Calculated properties

Crystal; System; Theory; Remark; Result
a-SiO₂ (4.1 OH/nm²); "reaction O-H* + Mo(MeCp)(CO)2(NO) → O-Mo(CO)2(NO)* + MeCpH (Mo(MeCp)(CO)2(NO) = dicarbonyl(methylcyclopentadienyl)(nitrosyl)molybdenum) at a full inhibitor layer of (dimethylamino)trimethylsilane (bound by SiMe3(NMe2) + H* → SiC3H9* + C2H7N; 2.8 per nm²), less one molecule per cell,, 1.45 nm² periodic slab, gas held at 10 Pa"; transition-state theory on ωB97M-V//r2SCAN+rVV10; "not checked against measurements; includes a rearrangement of the surface; one patch of a glass that a learned potential made; the slab has a lower form; with estimated vibrations"; "Arrhenius desorption energy E_des of the gaseous product, T = 250 °C 0.72 eV; decadic logarithm of the rate constant for release of the gaseous product from the surface in s⁻¹ at 250 °C 10.6"
bare W(110); "reaction Mo(cht)(CO)3 → Mo(cht)(CO)2* + CO* (Mo(cht)(CO)3 = tricarbonyl(cycloheptatriene)molybdenum) at a full inhibitor layer of butylphosphonic acid (bound by BuPO3H2 → PC4H10O3* + ½ H2; 5.4 per nm²), 1.48 nm² cell"; r2SCAN+rVV10; "not checked against measurements; a structure isn't fully relaxed; from a constrained structure, not a true saddle"; "ΔETS (vs. separated reactants) 8.02 eV; activation barrier from the adsorbed state 8.68 eV; transition-state energy difference between the inhibited and uninhibited surfaces (inhibited − uninhibited, each at its best site) 14.09 eV"